I_Te (site 2 of 3) in Pt4S2Se3Te3 (Pm, no. 6) (16.7% I substitution) was studied in r2SCAN+D3(BJ), where its cell length a equals 5.275 angstrom, its length of lattice vector b equals 3.811 angstrom, its length of lattice vector c equals 13.16 angstrom, its average of the 3 shortest interatomic distances from the doping site equals 2.735 angstrom and its ΔV/V (per-atom volumes) equals 1.842 %.

A neutral Y-on-Sc antisite (site 1 of 3) in YScN2 (C2) (36-atom cell) was studied in DFT-r2SCAN, where its average outward relaxation of the first-neighbor shell around the defect equals 0.062 angstrom and its maximum change in position of a host atom equals 0.068 angstrom.

Within DFT-r2SCAN, Ni12Zn3Ge (Im-3m) (remark: doubtful: it includes the strain energy of another functional's geometry) is found to have a formation enthalpy of -0.15 eV atom⁻¹.

A (110) slab of Pt2Mg3Ba2 (C2/m, no. 12) (8.0 Å thick film) was studied in BEEF-vdW (remark: doubtful: it includes the strain energy of another functional's geometry), where its specific surface energy equals 0.74 J/m^2.